DFT results

Indium at the silver position (11-fold site) in Al4Ag6Y (P-6m2, #187) (1-in-18 replacement) was studied in r2SCAN meta-GGA (remark: doubtful), where its density of states N(E) averaged over approximately EF ± 0.4 eV equals 0.265 states/eV per atom.
ZrHfN2 (P321, #150) was studied in v2-sregTM, where its density of states N(E) averaged over approximately EF ± 0.4 eV equals 0.541 states/eV per atom.
Calcium at the rubidium position (10-fold site) in Rb3As2 (C2/c, #15) (1-in-18 replacement) was studied in DFT (PBEsol), where its density of states N(E) averaged over approximately EF ± 0.4 eV equals 0.725 states/eV per atom.
A neutral silver vacancy (next to 2 Ag, 9 Al and 1 Cu) in Al4CuAg2 (Imm2, #44) (cell size N_atoms = 35) was studied in r2SCAN meta-GGA, where its density of states N(E) averaged over approximately EF ± 0.4 eV equals 0.326 states/eV per atom.
MnCo2Al (Fm-3m) was studied in DFT (PBEsol), where its density of states N(E) averaged over approximately EF ± 0.4 eV equals 0.710 states/eV per atom, its spin polarization around the Fermi energy equals 68.58 % and its maximum spin magnetic moment on a single atom equals 2.588 μ_B.
Within HSE06 hybrid DFT, a neutral selenium interstitial in La3CaSe4 (Cmmm, #65) (cell size N_atoms = 32) is found to have a density of states N(E) averaged over approximately EF ± 0.4 eV of 0.342 states/eV per atom.
Within DFT-LDA, FeZrScSi2 (C2/m, #12) is found to have a density of states N(E) averaged over approximately EF ± 0.4 eV of 0.696 states/eV per atom.
C15 V2Ta was studied in DFT (PBEsol), where its density of states N(E) averaged over approximately EF ± 0.4 eV equals 1.308 states/eV per atom.
Within optPBE-vdW, niobium at the titanium position (next to 10 Au) in Au5Ti3 (P4/mmm, #123) (x_Nb = 8.33%) is found to have a density of states N(E) averaged over approximately EF ± 0.4 eV of 0.887 states/eV per atom, a spin polarization around the Fermi energy of 16.15 %, a net μ_spin per cell of 6.575 μ_B and a maximum spin magnetic moment on a single atom of 0.482 μ_B.
Within r2SCAN meta-GGA, a neutral zinc vacancy in Zn2Cu2Ca (I4/mmm, #139) (cell size N_atoms = 25) is found to have a density of states N(E) averaged over approximately EF ± 0.4 eV of 0.428 states/eV per atom.
Within r2SCAN meta-GGA, Hf substituting for Ca in CaY3 (P63/mmc) (1 in 6) is found to have a density of states N(E) averaged over approximately EF ± 0.4 eV of 1.646 states/eV per atom.
Within DFT-LDA, a neutral nickel-on-aluminum antisite (next to 6 Al, 2 Co, 2 Ir and 4 Ni) in Al6Ni4CoIr (I4mm, #107) (cell size N_atoms = 24) is found to have a density of states N(E) averaged over approximately EF ± 0.4 eV of 0.592 states/eV per atom.